DFT results

## Ti2PdNiSi4 (space group Pm), at 3 GPa
DFT-PBEsol results
mean atomic volume: 14 Å³/atom

## Cd2MnSeTe2 (space group Imm2)
DFT (LDA) results
remark: doubtful: the gap is so narrow that the bands may be inverted
harmonic average of the effective mass of holes over crystal directions: 0.097 m0

## In3Ga5N4As4 (space group P3m1), -0.75% uniaxial strain along [1-100]
DFT-PBE results
strain energy per atom: 0.324 meV per atom
σ (uniaxial, tension positive): -0.646 GPa

## K4HI3 (space group P4/mmm), on the lattice of K4HBr3
DFT-PBEsol results
incompressibility: 27 GPa

## Ge3SiO8 (space group C2/m), +1.5% uniaxial strain along [100]
DFT-PBEsol results
longest O bond length in the first coordination shell: 1.935 Å
mean transverse strain ε_trans: -0.470 %

## CaOsO2Te (space group P4/mmm)
SevenNet-0 (machine-learned potential) results
lowest q = 0 optical phonon frequency ν_opt (minus sign if imaginary): -201.7 cm^-1

## BaTaTe3 (space group P6_3/mmc), at 3 GPa
DFT (LDA) results
density of states within about 0.2 eV of the Fermi energy: 0.445 states/eV per atom

## Ag3Cu3Bi2 (space group Pmm2), -1.5% biaxial strain in the (001) plane
DFT-PBE results
mean atomic volume: 19 Å³/atom

## AgIn3 (space group Cmmm)
DFT-r2SCAN results
a: 6.219 Å
lattice parameter b: 8.833 Å
c-axis lattice parameter: 3.417 Å
density: 8.004 g/cc
nearest-neighbor distance averaged over all atoms: 3.110 Å

## Ag2InSbO5 (space group P4mm)
DFT-PBE results
density of states within about 0.2 eV of the Fermi energy: 0.526 states/eV per atom

## AlBP2 (space group Cmm2)
rev-vdW-DF2 results
mean atomic volume: 20 Å³/atom

## Co3PdTe4 (space group P2/m), -3.6% biaxial strain in the (100) plane
DFT-PBE results
remark: doubtful
density of states within about 0.2 eV of the Fermi energy: 0.916 states/eV per atom
strain energy per atom: 27.88 meV per atom
half-trace of the in-plane stress tensor (compression negative): -6.329 GPa

## BaLaFe2O6 (space group Fm-3m), -3% uniaxial strain along [111]
SevenNet-l3i5 (machine-learned potential) results
mean atomic volume: 12 Å³/atom

## SrZrNi10 (space group P6/mmm)
PET-OMat-S (machine-learned potential) results
Hill-averaged shear modulus GH: 67.56 GPa
Hill-averaged Young's modulus: 175.6 GPa
single-crystal elastic constant C11: 226.2 GPa
single-crystal elastic constant C12: 108.0 GPa
single-crystal elastic constant C13: 92.64 GPa
single-crystal elastic constant C33: 279.0 GPa

## WPtS4 (space group P-6m2)
DFT-r2SCAN results
density of states within about 0.2 eV of the Fermi energy: 0.476 states/eV per atom

## Hf2CH (space group R-3m)
PET-OMat-S (machine-learned potential) results
formation enthalpy: -0.7 eV/atom